the reaction MoHCp(CO)3* → MoH(cyclo[CCHCHCHCH])(CO)3* + H* on Mo(110) precovered with 11.4 H per nm², 1.75 nm² cell
functional: RPBE//rev-vdW-DF2
remark: the barrier may be far too high, as the path may not begin at the reactant's lowest pose; it binds differently on the clean surface
ΔΔE_TS (covered − clean, each vs. gas phase): 0.94 eV

*CH3CH(CH3)OH → *CH3CH(CH2)OH + *H on CH3*-precovered Ru(0001), 5.9 CH3* nm⁻², supercell area of 1.02 nm²
functional: RPBE//rev-vdW-DF2
ΔΔE_TS (covered − clean, each vs. gas phase): 0.69 eV